With DFT (r2SCAN), we obtain for ZrMn6GaGe5 in P-6m2 a shortest Mn–Ge distance of 2.51 Å, a shortest Mn–Ga distance of 2.53 Å, a dNN(Ge–Ge) of 2.64 Å and a shortest Zr–Ge distance of 2.76 Å.
With DFT (r2SCAN), we obtain for Rh8Pt2Sn in C2/m a dNN(Rh–Rh) of 2.66 Å, a shortest Rh–Pt distance of 2.69 Å and a shortest Rh–Sn distance of 2.74 Å.
With r²SCAN+U, we obtain for TlPu3Br8 in R-3m a shortest Pu–Br distance of 2.97 Å and a shortest Tl–Br distance of 3.35 Å.
With DFT (r2SCAN), we obtain for YPt2Si in Pnma a shortest Pt–Si distance of 2.47 Å and a shortest Y–Si distance of 2.96 Å.
Calculations on CsMnInCl6 in P312 with r²SCAN+U+rVV10 yield a shortest In–Cl distance of 2.53 Å, a shortest Mn–Cl distance of 2.54 Å and a shortest Cs–Cl distance of 3.42 Å.
With DFT (r2SCAN), we obtain for BaYZn4 in P6/mmm a dNN(Zn–Zn) of 2.64 Å, a shortest Y–Zn distance of 3.01 Å and a shortest Ba–Zn distance of 3.64 Å.
Calculations on RhPd3Sn2 in Pmc2_1 with DFT (r2SCAN) yield a shortest Pd–Sn distance of 2.64 Å and a shortest Rh–Sn distance of 2.67 Å.
With DFT (r2SCAN), we obtain for VMo2Ir3 in Pmmm a dNN(Ir–Ir) of 2.68 Å, a shortest V–Ir distance of 2.71 Å, a shortest V–Mo distance of 2.72 Å and a shortest Mo–Ir distance of 2.73 Å.
With DFT (r2SCAN), we obtain for Co3RhAs4 in Pm a shortest Co–As distance of 2.28 Å and a shortest Rh–As distance of 2.38 Å.
With r²SCAN+rVV10, we obtain for RaLaCuS3 in Cmcm a shortest Cu–S distance of 2.34 Å, a shortest La–S distance of 2.82 Å and a shortest Ra–S distance of 3.24 Å.
Calculations on ZrNbSi in I4/mmm with DFT (r2SCAN) yield a dNN(Nb–Nb) of 2.71 Å, a shortest Nb–Si distance of 2.75 Å and a shortest Zr–Si distance of 2.79 Å.
With DFT (r2SCAN), we obtain for YRu2AlC in Cmcm a shortest Ru–C distance of 1.85 Å, a shortest Ru–Al distance of 2.51 Å and a shortest Y–C distance of 2.71 Å.